| Formula | Case | Method | Remark | Distance from Ir to its nearest neighbor [Å] |
|---|---|---|---|---|
| single interstitial Ir atom in a-CaMgSi2O6 | charge state 0, averaged over the lowest-energy site in each cell | r2SCAN | this method missed its lab check; a learned potential made the glass | 1.93 |
| single interstitial Ir atom in a-Ta3N5 | charge state +2, averaged over the lowest-energy site in each cell | r2SCAN | this method missed its lab check; a learned potential made the glass; charge or spin leaves the guest in some cells | 2.01 |
| single interstitial Ir atom in a-TiSi2O6 | charge state 0, averaged over the lowest-energy site in each cell | r2SCAN | this method missed its lab check; a learned potential made the glass | 1.89 |
| single interstitial Ir atom in a-Sc2O3 | charge state -1, averaged over the lowest-energy site in each cell | r2SCAN | this method missed its lab check; a learned potential made the glass | 2.01 |